Calculated properties

Formula	Case	Method	Remark	log10 of the Co(0001)/SiOCH uptake rate ratio at 250 °C	log10 of the Co(0001)/SiOCH uptake rate ratio at 350 °C
bare Co(0001) surface versus a methylated amorphous SiO2 surface used to model SiOCH, with 2.8 Si-CH3 and 1.4 OH per nm²	initial uptake of bis(ethylcyclopentadienyl)ruthenium after the inhibitor butanal (100 Pa; a full layer wherever it stays), precursor gas at 10 Pa	transition-state theory on rev-vdW-DF2//r²SCAN+rVV10 (no better than guessing on published processes)	this method missed its lab check on sticking probabilities; first steps on ideal surfaces, not a film's selectivity; one patch of a glass that a learned potential made; the slab may have a lower form; this approach missed its lab check on selectivity; uptake on Co(0001) is rough; uptake on SiOCH may be too high	-23.7	-20.6